Computed values

Task: estimate the r2SCAN+rVV10 result for monoclinic Sr6RhBi2 (P2_1/c, no. 14).
Answer: E_form -0.64 eV/atom

Q: What does r2SCAN give for cubic Zr6Rh16Si7 (Fm-3m, no. 225)?
A: The N(EF) is 0.50 per eV per atom.

Q: What does r2SCAN+rVV10 shifted to the HSE06 gap give for monoclinic Na2TmYTe4 (P2/m, no. 10)?
A: The refractive index along c* at a wavelength of 589 nm is 2.71, the nb(589 nm) is 3.01 and the index of refraction along a at a wavelength of 589 nm is 3.01.

Q: What does r2SCAN give for orthorhombic Li2Ca3N6 (Pmma, no. 51)?
A: The N(EF) is 0.26 per eV per atom.

Q: What does r2SCAN give for HfTi3Si4 (Pm)?
A: The elastic modulus c44 is 152 GPa, the elastic modulus c55 is 101 GPa, the elastic modulus c66 is 95.2 GPa, the elastic modulus c15 is -3.6 GPa, the elastic modulus c25 is 2.2 GPa and the elastic modulus c35 is -4.8 GPa.

Task: estimate the r2SCAN result for monoclinic Y4RhGa (C2/c, no. 15).
Answer: net magnetic moment μ 0.00 μB per atom

Task: estimate the r2SCAN+rVV10 result for monoclinic AlNSBr3 (P2_1/c, no. 14).
Answer: EFG tensor eigenvalue Vzz for Al 1.53 ×10²¹ V/m², asymmetry parameter of the electric field gradient at Al 0.72, absolute value of eQV_zz/h at the aluminum nucleus 5.41 MHz, highest nuclear quadrupole resonance frequency of aluminum 1.50 MHz, EFG tensor eigenvalue Vzz for N 5.41 ×10²¹ V/m² and asymmetry parameter of the electric field gradient at N 0.14

Task: estimate the r2SCAN result for tetragonal MnFe2Co (I4/mmm, no. 139).
Answer: net magnetic moment μ 0.69 μB per atom